Simulation summary

r²SCAN+rVV10 gives CaNi4GeP2 (P4/mmm) a density of states N(E) averaged over approximately EF ± 0.2 eV of 0.576 states/eV per atom.
rVV10 predicts that ZrHfSe2Te2 (P2/m) has a density of states N(E) averaged over approximately EF ± 0.2 eV of 0.162 states/eV per atom, a polycrystalline shear modulus in the Voigt-Reuss-Hill approximation of 19.26 GPa, a VRH-averaged elastic modulus E of 47.75 GPa and a ν_VRH of 0.240.
HSE06 gives HfTaB4 (Pmmm) a density of states N(E) averaged over approximately EF ± 0.2 eV of 0.183 states/eV per atom, a polycrystalline shear modulus in the Voigt-Reuss-Hill approximation of 240.9 GPa, a VRH-averaged elastic modulus E of 566.4 GPa, a ν_VRH of 0.176, an isotropic aggregate VP of 7.199 km/s and a transverse sound velocity vt of the polycrystalline aggregate of 4.515 km/s.
r²SCAN+SOC predicts that Heusler Ru2MnGa (Fm-3m) (remark: not the ground state) has a density of states N(E) averaged over approximately EF ± 0.2 eV of 0.432 states/eV per atom, a maximum atom-resolved spin moment of 3.042 Bohr magnetons and a maximum magnitude of the site-projected orbital moment of 0.033 Bohr magnetons.